{"compound": "m-HfO2", "system": "Ti-for-Hf substitution next to a vacant O site (Ti_Hf–Va_O), charge 0, spin 1, on the O site with 3 Hf at a mean 2.08 Å, about C1 symmetry, nucleus: Hf with 7 O at 2.05 to 2.25 Å, 6.19 Å from the atom with the most spin", "method": "hybrid DFT (HSE06)", "net spin within the atom's Voronoi cell [electrons]": 0.003, "d-projected spin magnetization within the atom's PAW sphere [electrons]": 0.002}
{"compound": "Si", "system": "monovacancy next to interstitial F (Va_Si–F_i), charge 0, spin 1/2, about Cs symmetry, nucleus: Si with 4 Si at 2.35 to 2.36 Å, 5.82 Å from the atom with the most spin", "method": "hybrid DFT (HSE06)", "net spin within the atom's Voronoi cell [electrons]": 0.019, "site-projected net spin of s character (PAW sphere) [electrons]": 0.002, "l = 1 component of the spin population in the atom's PAW sphere [electrons]": 0.006, "d-projected spin magnetization within the atom's PAW sphere [electrons]": 0.001}